{"formula": "K2ZrTaO6", "sg": "Fm-3m, No. 225", "case": "+2.25% (001) biaxial strain, out-of-plane dimension fixed", "xc": "HSEsol", "density of states within about 0.2 eV of the Fermi energy [states/eV per atom]": 0.452, "strain energy [meV/atom]": 18.38, "average in-plane stress (σ_xx + σ_yy)/2 (tensile > 0) [GPa]": 9.175}